First-principles data

* an adlayer of CH on Si-terminated NiSi2(111), 1.15 nm² cell: rev-vdW-DF2 (remark: not checked against measurements; the surface itself rearranges; may be far too high, as forms that rebuild the surface were set aside) average formation energy per adsorbate at a coverage of 7.8 nm⁻², relative to gas-phase CH4 and H2 1.63 eV
* asymmetric 40.5° grain boundary (5 -14 3)/(-5 -13 6) (Σ23) in CsCl-type IrAl: RPBE (remark: not checked against measurements) excess energy of the grain boundary per unit area 1.3 J/m2
* gaseous PCl, name: phosphorus monochloride: binary-encounter-Bethe (BEB) theory on Hartree-Fock orbitals with an ωB97M-V threshold (remark: not checked against measurements) maximum total electron ionization cross section σ_max 6.87 Å², electron impact energy at maximum σ_ion 62 eV
* gas-phase dissociative ionization e⁻ + InCl2(SMe) → InCl2 + SMe⁺ + 2 e⁻: CCSD(T)//ωB97X-D3(BJ) (remark: not checked against measurements) thermochemical reaction threshold ΔE(0 K) 12.05 eV
* amorphous InGaZnO4 with a low mass density of 5.53 g cm⁻³, O atom (bonded to 2 In and 1 Ga; 2.95 Å from the defect) at an O vacancy (charge +2; the missing O was bonded to 1 In, 1 Ga and 2 Zn; nearest metals Ga at 2.4 Å, In at 2.5 Å, Zn at 2.5 Å, Zn at 2.8 Å and Ga at 3.2 Å): HSE06 on r2SCAN geometries (remark: such values missed their lab check; a learned potential made the glass) oxygen-17 quadrupolar coupling C_Q 6.39 MHz
* GaAl7N8 (Cm), Co_i defect, ordered structure, atoms exchanged with the bulk elements: rev-vdW-DF2 with HSE06 band edges (remark: a lower state may be missing; not checked against measurements) formation energy ΔEf with the Fermi level at the center of the bandgap 5.30 eV, favored charge state for the Fermi level at the gap center 1 e
* the gas-phase dissociative ionization e⁻ + nBuSH → CH3CH2CH2CHSH + H⁺ + 2 e⁻, parent molecule: 1-butanethiol: r2SCAN-D4//ωB97X-D3(BJ) (remark: not checked against measurements) thermochemical reaction threshold ΔE(0 K) 17.33 eV
* H/GaN(0001), with the reaction site excluded from the H coverage, reaction NH2* + H* → NH3(g) (recombinative desorption) at two neighbouring top atoms (Sc-NH2 and Ga-H), H on 3 of every 4 surface atoms, 1.05 nm² slab cell: r2SCAN+rVV10 (remark: this method missed its lab check on barriers; the surface rearranged as it relaxed) Ea 2.23 eV, reverse barrier from the adsorbed products 0.61 eV, overall energy barrier including desorption (largest rise from any state to a later one) 3.18 eV